DFT results

Calculations on the reaction H2* → 2 H* on Si-terminated tetragonal WSi2(112) precovered with 9.6 H per nm² (1.24 nm² cell) with RPBE//rev-vdW-DF2 yield an activation barrier from the adsorbed reactant of 1.48 eV, an energy of the transition state relative to the gas-phase reactant of 1.51 eV and an energy of the transition state less that on the clean surface, both relative to the gas of 0.76 eV. Calculations on the reaction H2O* → OH* + H* on Ru(0001) precovered with 6.9 Cl per nm² (1.02 nm² cell) with optB88-vdW//rev-vdW-DF2 (remark: the same calculation in rev-vdW-DF2 missed its lab check on clean surfaces' barriers) yield an activation barrier from the adsorbed reactant of 1.39 eV, a reverse activation barrier from the separately adsorbed products of 0.72 eV, an energy of the transition state relative to the gas-phase reactant of 0.62 eV and an energy of the transition state less that on the clean surface, both relative to the gas of 0.39 eV. Calculations on SiH2I_ad → SiH2_ad + I_ad on the (010) facet of ScSi terminated by both Sc and Si (axis lengths c < a < b) with r2SCAN+rVV10//rev-vdW-DF2 (remark: the same calculation in rev-vdW-DF2 missed its lab check; a bond is so stretched that an adsorbate may be little more than its pieces) yield an activation barrier from the adsorbed reactant of 0.11 eV. With rev-vdW-DF2, we obtain for the decomposition of SiH2C(CH3)(NCH3)2* into SiHC(CH3)(NCH3)2* and H* over Ni/Si-terminated NiSi(010) (lattice constants ordered b < a < c) (remark: this method missed its lab check) an activation barrier from the adsorbed reactant of 0.46 eV. Calculations on the elementary step CF3C(O)O* + * → CF2C(O)O* + F* on Ir(100) with r2SCAN+rVV10//rev-vdW-DF2 (remark: the same calculation in rev-vdW-DF2 missed its lab check) yield an activation barrier from the adsorbed reactant of 1.35 eV. Calculations on the reaction CH2CH* → CH2* + CH* on Al-terminated NiAl(100) with rev-vdW-DF2 (remark: this method missed its lab check; only an estimate, as no saddle converged) yield an activation barrier from the adsorbed reactant of 1.46 eV. With RPBE//rev-vdW-DF2, we obtain for the step cyclo[CH(SiCl)CHCHCHCH]* → (C5H5)* + SiCl* on Mo/Si-terminated tetragonal MoSi2(110) an activation barrier from the adsorbed reactant of 0.69 eV. With RPBE//rev-vdW-DF2, we obtain for splitting of CH2C(C)C(C)CH2* into CH2C(C)CC* + CH2* on the mixed aluminum/ruthenium-terminated RuAl(110) surface an activation barrier from the adsorbed reactant of 1.45 eV. Calculations on the surface reaction Al(C2H5)2F_ads → Al(C2H5)F_ads + C2H5_ads on Ni2Al3(10-11), Al termination with RPBE//rev-vdW-DF2 yield an activation barrier from the adsorbed reactant of 0.41 eV and an energy of the transition state relative to the gas-phase reactant of -0.62 eV. Calculations on the reaction MoCp(CO)2(NO)* → MoCp(CO)(NO)* + CO* on Mo(110) precovered with 4.6 NH per nm² (lateral cell area: 1.75 nm²) with rev-vdW-DF2 (remark: this method missed its lab check on clean surfaces' barriers; an adsorbed state may be short-lived) yield an activation barrier from the adsorbed reactant of 0.44 eV. Calculations on the reaction Rh(CH2CHCHCH2)(Cp)* → Rh(CH2CHCHCH2)* + (Cp)* on Rh(111) with r2SCAN+rVV10//rev-vdW-DF2 (remark: the same calculation in rev-vdW-DF2 missed its lab check; an adsorbate's ring lies on the surface, and has nearly left its metal; the saddle has no imaginary mode on a rigid slab; the slab's lower magnetic state isn't used) yield an activation barrier from the adsorbed reactant of 0.00 eV. Calculations on the reaction TiCpCl3* → TiCl3* + (Cp)* on Al-terminated γ-TiAl(110) precovered with 7.3 Cl per nm² (lateral cell area: 1.37 nm²) with rev-vdW-DF2 (remark: this method missed its lab check on clean surfaces' barriers; the surface itself rearranges; the layer rearranges into a lower form than its reference; the program warned about an electronic state; counts from the reactant's rearranged layer; the search may have missed a lower arrangement of the layer; may include a further rebuilding of the surface; the layer is metastable; a lower path may have been missed; only an estimate, as no saddle converged) yield an activation barrier from the adsorbed reactant of 2.51 eV. With RPBE//rev-vdW-DF2, we obtain for the reaction Co(iPr-amd)2* → Co(CH3CH(CH3)NC(CH2)NCH(CH3)CH3)(iPr-amd)* + H* on Si-terminated CoSi2(111) precovered with 6.1 Co per nm² (1.49 nm² cell, iPr-amd: N,N'-diisopropylacetamidinate) (remark: the program warned about an electronic state; may be bound too weakly, as this method favours another spin; the reactant is unbound in this method, so this means little) an activation barrier from the adsorbed reactant of 1.12 eV. With rev-vdW-DF2, we obtain for the reaction Hf(NH2)Br3* → HfBr3* + NH2* on Hf/N-terminated HfN(100) (remark: this method missed its lab check) an activation barrier from the adsorbed reactant of 1.50 eV. Calculations on the dissociation of adsorbed CoH(PF3)4 into adsorbed Co(PF3)4 and H on PF3-precovered Co/Si-terminated CoSi(100) (2.6 PF3/nm²) (lateral cell area: 1.56 nm²) with RPBE//rev-vdW-DF2 (remark: the reactant is unbound in this method, so this means little) yield an activation barrier from the adsorbed reactant of 1.08 eV. Calculations on the reaction Al(N(CH3)2)2(hfac)* → Al(N(CH3)2)2* + hfac* on Al/Cu-terminated η2-CuAl(001) (axes b < c < a) (hfac: hexafluoroacetylacetonate) with optB88-vdW//rev-vdW-DF2 (remark: the same calculation in rev-vdW-DF2 missed its lab check; the barrier may be too low, as DFT didn't follow the whole path) yield an activation barrier from the adsorbed reactant of 0.84 eV and an energy of the transition state relative to the gas-phase reactant of -3.27 eV. With optB88-vdW//rev-vdW-DF2, we obtain for the elementary step Al(CH3)2* → Al(CH3)* + CH3* on the Al-terminated D0₂₃-ZrAl3(110) slab (remark: the same calculation in rev-vdW-DF2 missed its lab check) an activation barrier from the adsorbed reactant of 0.00 eV. With RPBE//rev-vdW-DF2, we obtain for the SiH3CH3* → SiH2CH3* + H* step on Si-terminated NiSi2(111) at a CO precoverage of 7.8 nm⁻² (lateral cell area: 1.15 nm²) (remark: an adsorbed state may be short-lived; the layer has a lower arrangement that the search missed; the surface itself rearranges; the layer is metastable; the reactant is unbound in this method, so this means little) an activation barrier from the adsorbed reactant of 0.79 eV. With RPBE//rev-vdW-DF2, we obtain for the surface reaction SiH4* → SiH3* + H* over IrSi(011), Si-terminated, axes b < a < c, with a preadsorbed Si density of 7.6 per nm² (lateral cell area: 1.57 nm²) (remark: the reactant is unbound in this method, so this means little) an activation barrier from the adsorbed reactant of 0.32 eV. With rev-vdW-DF2, we obtain for MoI4(ads) → MoI3(ads) + I(ads) on Si-terminated Mo5Si3(110) (remark: this method missed its lab check; it probably has a faster way to split; only an estimate, as no saddle converged) an activation barrier from the adsorbed reactant of 0.34 eV and an energy of the transition state relative to the gas-phase reactant of -3.35 eV. Calculations on the reaction Si3H8* → SiH3SiHSiH3* + H* on Si-terminated PtSi(011) (axes b < a < c) precovered with 4.4 PF3 per nm² (1.58 nm² cell) with rev-vdW-DF2 (remark: this method missed its lab check on clean surfaces' barriers; the layer has a lower arrangement that the search missed; the search may have missed a lower arrangement of the layer) yield an activation barrier from the adsorbed reactant of 0.26 eV, an energy of the transition state relative to the gas-phase reactant of -0.25 eV and an energy of the transition state less that on the clean surface, both relative to the gas of 0.08 eV. With optB88-vdW//rev-vdW-DF2, we obtain for the reaction SiH2Cl2* → SiH2Cl* + Cl* on Ni-terminated δ-Ni2Si(100) (axes b < a < c) precovered with 2.9 CH2CHCH2 per nm² (lateral cell area: 1.05 nm²) (remark: the same calculation in rev-vdW-DF2 missed its lab check on clean surfaces' barriers; the layer rearranges into a higher form than its reference, and a lower one may exist) an activation barrier from the adsorbed reactant of 0.99 eV, a reverse activation barrier from the separately adsorbed products of 1.22 eV, an energy of the transition state relative to the gas-phase reactant of -0.21 eV and an energy of the transition state less that on the clean surface, both relative to the gas of 0.91 eV. With r2SCAN+rVV10//rev-vdW-DF2, we obtain for the reaction cod* → cyclo[CCH2CH2CHCHCH2CH2CH]* + H* on Al/Cu-terminated θ-CuAl2(101) (cod: 1,5-cyclooctadiene) (remark: the same calculation in rev-vdW-DF2 missed its lab check) an activation barrier from the adsorbed reactant of 0.90 eV and an energy of the transition state relative to the gas-phase reactant of 0.20 eV. With optB88-vdW//rev-vdW-DF2, we obtain for the reaction CO* → C* + O* on Si/Ti-terminated C54-TiSi2(131) (axes a < b < c) (remark: the same calculation in rev-vdW-DF2 missed its lab check) an activation barrier from the adsorbed reactant of 0.88 eV and an energy of the transition state relative to the gas-phase reactant of -0.93 eV.